formula  space group  system  functional  remark  result
Cu2AlBSe4  I-4  (100) surface, 10.8 Å film  r2SCAN meta-GGA  -  calculated band gap 0.55 eV
Zr2WVC4  R3m  (11-20) surface, 6.3 Å film  r2SCAN meta-GGA  -  mean nearest-neighbour distance 2.063 angstrom; film thickness measured between the outermost atomic centers 4.884 angstrom; min. internuclear distance 1.905 angstrom
USb  Pm-3m  (110) surface, 13.0 Å film  PBEsol+SOC  -  surface energy γ 0.95 J m-2
Pd$_{2}$Ag$_{7}$  P-62m  neutral antisite Pd on the Ag sublattice (13-fold site), 27-atom host supercell  AM05  -  mean density of states in a window of roughly ±0.4 eV centred on E$_{F}$ 0.319 states/eV per atom
SrMgAu$_{2}$Zn  C2  -  DFT (PBEsol)  -  mean density of states in a window of roughly ±0.4 eV centred on E$_{F}$ 0.461 states/eV per atom
Pt2Au3Ag2  C2/m  -  r2SCAN meta-GGA  -  min. internuclear distance 2.754 angstrom
VRhAs  -  (100)-cut slab, thickness ~12 Å, P replacing the outermost As atoms  r2SCAN meta-GGA  -  magnetization M 0.57 μ_B/atom
HfWRuC  P-6m2  neutral C vacancy, 32-atom cell, from the pure elements  DFT (PBEsol)  -  E$_{form}$ 1.90 eV
Fe$_{5}$Ir  Cmmm  (100) surface plane, t$_{film}$ = 4.0 Å  r2SCAN meta-GGA  doubtful: it includes the strain energy of another functional's geometry  surface energy γ 2.48 J m-2
Sc$_{5}$PdGa$_{4}$  P4/mmm  (110) surface plane, t$_{film}$ = 7.0 Å  HSE06 hybrid DFT  -  mean density of states in a window of roughly ±0.2 eV centred on E$_{F}$ 0.764 states/eV per atom
YAg4Al8  C2/m  neutral Ag vacancy, 26-atom cell, from the pure elements  DFT (PBEsol)  -  E$_{form}$ 0.42 eV
CdHgTe2  -  Cu substituting for Hg in a sheet, 1 in 8  HSE06 hybrid DFT  -  calculated largest energy gap near the Fermi level 1.361 eV; calculated HOMO-LUMO gap 0.000 eV
Ba$_{3}$RhC$_{3}$N$_{3}$  P6$_{3}$/m  -  AM05  -  calculated largest energy gap near the Fermi level 0.568 eV; calculated HOMO-LUMO gap 0.568 eV
Pb$_{2}$SnS$_{2}$Te  P-3m1  (10-10) surface plane, t$_{film}$ = 3.7 Å  DFT (PBEsol)  doubtful: the cell's symmetry or starting geometry may have kept it from a lower structure  surface energy γ 0.51 J m-2
Cs$_{4}$RbCuSb$_{2}$  R-3m  (11-20) surface plane, t$_{film}$ = 12.7 Å  PBEsol+D3  -  CBM depth below vacuum 0.84 eV
CaPdNi2  R-3m  neutral Ni vacancy, 36-atom cell  r2SCAN meta-GGA  -  mean radial shift ⟨Δr⟩ of the defect's first neighbours (negative if inward) 0.046 angstrom; greatest distance moved by any host atom 0.178 angstrom
CrCuAl  P4/nmm  neutral missing Cu atom, relative to the pure elements, supercell of 24 atoms  PET-OMat-S (machine-learned potential)  -  E$_{form}$ 0.88 eV
1T-HfTe2  P-3m1  Sb substituting for Hf, 1 in 9  r²SCAN+rVV10  -  unit cell dimension a 4.018 angstrom; lattice parameter c 6.699 angstrom; mean distance between the dopant and its 6 nearest neighbours 2.996 angstrom; change in average atomic volume 1.259 %
Ru$_{2}$PtCuAl$_{2}$  P4/mmm  (110) surface plane, t$_{film}$ = 8.5 Å  DFT (PBEsol)  -  WF 4.83 eV
ordered Sn$_{0.375}$Ge$_{0.625}$  Fmm2  Si at the Ge position (site 2 of 3), on 1 of 20 sublattice sites  r2SCAN meta-GGA  -  substitution energy E$_{sub}$ 0.19 eV
La4AsPSe2  C2  -  HSE06 hybrid DFT  doubtful: it includes the strain energy of another functional's geometry  excess enthalpy over a mechanical mixture of C2/c La$_{2}$AsSe and C2/c La$_{2}$PSe 1.905 meV atom⁻¹
Mg3Y2Au4  P-3m1  (10-10) surface, 12.3 Å film  DFT (PBEsol)  doubtful: the cell's symmetry or starting geometry may have kept it from a lower structure  surface energy γ 1.20 J m-2
Sc$_{4}$CoAl$_{3}$  P4/mmm  Ir at the Co position, on 1 of 4 sublattice sites  vdW-DF2  doubtful: it includes the strain energy of another functional's geometry  substitution energy E$_{sub}$ -1.49 eV
TaW  P-1  Zr at the Ta position (site 3 of 4), on 1 of 16 sublattice sites  r2SCAN meta-GGA  -  substitution energy E$_{sub}$ 0.84 eV
Ga2Se2Te  I41md  -  PET-MAD-S 1.6 (machine-learned potential)  -  heat of formation -0.63 eV atom⁻¹
U3H2O10  P-1  N substituting for O (site 5 of 5), 1 in 20  DFT (PBEsol)  -  unit cell dimension a 5.444 angstrom; unit cell dimension b 5.849 angstrom; lattice parameter c 7.399 angstrom; mean dopant–nearest-neighbour distance 1.896 angstrom; change in average atomic volume -0.243 %
ordered Cs$_{0.8}$K$_{0.2}$Au  P4/mmm  -  WC  -  electron effective mass 0.21 m0
Y$_{2}$RhGa$_{6}$  P-3  -  HSE06 hybrid DFT  -  mean density of states in a window of roughly ±0.4 eV centred on E$_{F}$ 0.450 states/eV per atom
VW8Mo4  R-3m  (10-11) surface, 11.4 Å film  r2SCAN meta-GGA  -  WF 4.07 eV
Na$_{2}$MgAlF$_{7}$ weberite  -  neutral missing F atom (next to 1 Al), relative to the pure elements, supercell of 44 atoms  r2SCAN meta-GGA  -  E$_{form}$ 7.03 eV
TiIn$_{3}$  I4/mmm  neutral antisite In on the Ti sublattice, 36-atom supercell, Ti-rich conditions  SevenNet-l3i5 (machine-learned potential)  -  E$_{form}$ 0.95 eV
MgPbSe$_{2}$  R3m  (11-20) surface plane, t$_{film}$ = 6.0 Å  DFT (PBEsol)  -  calculated direct band gap 1.565 eV